| formula | symmetry | system | functional | remark | average outward displacement of the defect's nearest neighbors [Å] | maximum displacement of a host atom from its unrelaxed position [Å] |
|---|---|---|---|---|---|---|
| tetragonal TiFe2Al | No. 123 | point defect V_{Fe}^{×}, 32-atom cell | DFT (r2SCAN) | doubtful | -0.035 | 0.075 |
| orthorhombic Ca4AuGa3 | No. 25 | point defect V_{Ca}^{×} (next to 4 Au and 3 Ga), 32-atom cell | DFT (r2SCAN) | - | -0.504 | 2.143 |
| PdF2-type cobalt difluoride | - | point defect V_{Co}^{×}, 24-atom cell | DFT (r2SCAN) | not the ground state | 0.227 | 0.248 |
| monoclinic ScInGaN3 | No. 5 | point defect In_{Ga}^{×} (site 2 of 2), 36-atom cell | DFT (r2SCAN) | - | 0.100 | 0.159 |